PET-OMat-S+D3(BJ) (machine-learned potential) predicts that a tetragonal MnMg₄STe₄(100) slab (space group I4̄, tetragonal) (4.9 Å thick layer) has a γ_surf of 0.65 J/m².
r²SCAN gives As substituting for Se in RbLiZnSe2 (space group I-4m2) (1 in 18) a total magnetic moment per cell of 1 μ_B and a maximum spin magnetic moment on a single atom of 0.411 μ_B.
r²SCAN gives a rhombohedral Rh₄Ir(101̄1) slab (space group R3̄m, rhombohedral) (9.3 Å thick layer) an average nearest-neighbor distance ⟨d_NN⟩ of 2.616 angstrom, a film thickness (nucleus to nucleus) of 8.541 angstrom and a minimum distance between any two atoms of 2.597 angstrom.
mBEEF predicts that monoclinic Zn₂BeTeSe₂ (space group Cm, monoclinic) has an electron effective mass of 0.17 m_0.
HSE gives a neutral missing selenium atom in tetragonal Cd₄S₃Se (space group P4̄m2, tetragonal) (32-atom host supercell) a calculated widest gap in the density of states around E_F of 1.993 eV and a calculated HOMO-LUMO energy gap ΔE_HL of 1.993 eV.
HISS predicts that the (010) surface of Ti2CoNiSi2 (space group Pmc21) (6.9 Å film) has a D(E) averaged from about 0.2 eV below to about 0.2 eV above E_F of 0.377 states/eV per atom.
HSE12s+SOC predicts that SrCa2Cu3O6 (space group C2/m) has a D(E) averaged from about 0.4 eV below to about 0.4 eV above E_F of 0.147 states/eV per atom and a mixing energy relative to SrCuO₂ and CaCuO₂ in the P4/mmm structure of 9.034 meV atom⁻¹.
DFT-LDA gives Sc2Ni6Ge (space group C2/m) (remark: doubtful: it includes the strain energy of another functional's geometry) a formation energy from the elements of -0.48 eV per atom.
GGA-PBEsol gives In3As2Sb (space group Cmc21) a K_0 of 50 GPa.
HSE gives trigonal In₁₂Au₁₁CuCo₆ (space group P31m, trigonal) a D(E) averaged from about 0.4 eV below to about 0.4 eV above E_F of 0.242 states/eV per atom and a maximum spin magnetic moment on a single atom of 2.013 μ_B.
SCAN+rVV10 gives a tetragonal Zn₂CuAg(100) slab (space group I4̄m2, tetragonal) (5.6 Å thick layer) a work function of 4.48 eV.
PET-MAD-S 1.6 (machine-learned potential) predicts that monoclinic Hf₂Cu₄Se₅S (space group Pm, monoclinic) has a transverse sound velocity v_t of the polycrystalline aggregate of 1.804 km s⁻¹ and a Debye temperature from elastic constants of 216.6 K.